Calculated properties

Task: estimate the r2SCAN meta-GGA result for the 119Sn Mössbauer spectrum of LaAg2Sn2 in P21/m.
Answer: ⟨δ⟩ relative to CaSnO3 or SnO2 1.93 mm/s

Q: What does r2SCAN meta-GGA give for In2Ga6Sn in P-3m1?
A: The width of the hyperbolic region is 0.00 eV and the average imaginary part of the interband relative permittivity (800–2500 nm) is 117.

Q: What does r2SCAN meta-GGA give for Pd5SiSb in P4/mmm?
A: The partial DOS of Pd 4d states at E_F per eV and Pd atom is 0.24, the partial DOS of Si 3p states at E_F per eV and Si atom is 0.13, the partial DOS of Sb 5s states at E_F per eV and Sb atom is 0.043 and the partial DOS of Sb 5p states at E_F per eV and Sb atom is 0.72.

Q: What does r2SCAN+rVV10 give for FrRb2I3 in P-3m1?
A: The volume is 52 Å3/atom.

Task: estimate the r2SCAN meta-GGA result for Ca5Ru2N6 in C2/c.
Answer: volume 15 Å3/atom

Task: estimate the r2SCAN meta-GGA result for BaPdZn in P-6m2.
Answer: unscreened plasma frequency 3.95 eV, r.m.s. Fermi speed 6.37 ×10⁵ m/s, resistivity–mean free path product (ρλ) 21.2 ×10⁻¹⁶ Ω m², smallest intraband plasma frequency 3.29 eV, largest principal value of ω_p 4.25 eV and product of bulk resistivity and mean free path (ρ_0λ) along the optimal axis 19.0 ×10⁻¹⁶ Ω m²

Task: estimate the r2SCAN meta-GGA result for Ca11Au4Sn9 in Cmmm.
Answer: n(Au 5d) per atom summed over filled states 9.8, occupied Au 5d band centre relative to E_F -4.99 eV, n(Sn 5s) per atom summed over filled states 1.7, occupied Sn 5s band centre relative to E_F -7.34 eV, n(Sn 5p) per atom summed over filled states 3.5 and occupied Sn 5p band centre relative to E_F -2.26 eV

Q: What does r2SCAN+rVV10 give for ordered SnSe0.75S0.25 in Pm?
A: The electron mass parallel to the b-axis is 0.18 mₑ, the electron effective mass m_e* along the a direction is 0.21 mₑ and the effective electron mass in the c direction is 0.54 mₑ.

Q: What does r2SCAN meta-GGA give for Na3TeF in Pm-3m?
A: The m*_DOS (electrons) is 0.27 mₑ, the conduction band effective density of states N_c at 300 K is 3.4e+18 per cm³, the splitting between the lowest and second-lowest conduction bands is 1.61 eV, the m_h* is 0.87 mₑ, the valence band DOS mass is 3.5 mₑ and the VB effective density of states at 300 K is 1.7e+20 per cm³.

Q: What does r2SCAN meta-GGA give for MnP-type CoAs?
A: The average Bader charge of Co is 0.19 e and the average Bader charge of As is -0.19 e.

Task: estimate the r2SCAN meta-GGA result for TiVMoAl in F-43m.
Answer: average Bader charge of Ti 1.09 e, average Bader charge of V 0.43 e, average Bader charge of Mo -1.26 e and average Bader charge of Al -0.26 e

Q: What does r2SCAN meta-GGA give for Ni5Cu2Zn5 in C2/m?
A: The real relative permittivity (n² − k²) at 633 nm is -6.8 and the Im(ε) at 633 nm is 14.